{"formula": "InAl3Te4", "sg": "P63mc", "xc": "r2SCAN+rVV10 and r2SCAN", "remark": "signs depend on the cell's orientation", "piezoelectric coefficient e15 [C/m2]": -0.03, "piezoelectric coefficient e31 [C/m2]": -0.02, "piezoelectric coefficient e33 [C/m2]": -0.09}
{"formula": "orthorhombic Mg1 Mo1 O6 Te1", "sg": "P2₁2₁2", "xc": "r2SCAN+rVV10", "vibrational Helmholtz free energy at 50 K [meV atom⁻¹]": 70, "vibrational Helmholtz free energy at 100 K [meV atom⁻¹]": 68, "vibrational Helmholtz free energy at 200 K [meV atom⁻¹]": 59, "vibrational Helmholtz free energy at 298 K [meV atom⁻¹]": 42, "vibrational Helmholtz free energy at 600 K [meV atom⁻¹]": -46, "vibrational Helmholtz free energy at 1000 K [meV atom⁻¹]": -217}